Task: estimate the MACE-MPA-0 (machine-learned potential) result for BaLaSiGe (Cmc21).
Answer: volume 29.5 Å³/atom

Task: estimate the PET-OMAD-S (machine-learned potential) result for chalcopyrite CdSiAs2 (I-42d).
Answer: volume 23.7 Å³/atom

Q: What does GGA-PBEsol give for V₅WRu₄ (No. 123)?
A: The volume is 13.3 Å³/atom.

Task: estimate the r²SCAN result for Hg₈Zn₄Se₆TeS₅ (No. 8).
Answer: volume 26.2 Å³/atom

Q: What does GGA-PBEsol give for Sc₃AlTe₆ (No. 148)?
A: The volume is 27.4 Å³/atom.

Task: estimate the r²SCAN result for Sc2Pt5Zn (Pbam).
Answer: volume 15.6 Å³/atom

Task: estimate the r²SCAN result for Mo₂As₃ (No. 12).
Answer: volume 17.4 Å³/atom

Q: What does MACE-MPA-0 (machine-learned potential) give for Cu8Ge (I4/mmm)?
A: The volume is 12.3 Å³/atom.

Task: estimate the MACE-MPA-0 (machine-learned potential) result for Sr₂Ru₃O₈ (No. 12).
Answer: volume 14.1 Å³/atom

Q: What does r²SCAN give for Co₅Pd₃ (No. 160)?
A: The volume is 12.6 Å³/atom.

Q: What does rev-vdW-DF2 give for ZrSnS₄ (No. 15)?
A: The volume is 23.0 Å³/atom.

Task: estimate the GGA-PBEsol result for YRhSb (No. 216).
Answer: volume 22.5 Å³/atom

Task: estimate the r²SCAN result for BeCdZnTe₃ (No. 156).
Answer: volume 28.7 Å³/atom

Task: estimate the PET-MAD-S 1.6+D3(BJ) (machine-learned potential) result for Li₂ZnSiSeSTe₂ (No. 1).
Answer: volume 23.8 Å³/atom

Q: What does SevenNet-0 (machine-learned potential) give for CoCu5Al (I4mm)?
A: The volume is 12.0 Å³/atom.

Q: What does r²SCAN+rVV10 give for Sc₅PtNi₄ (No. 123)?
A: The volume is 15.9 Å³/atom.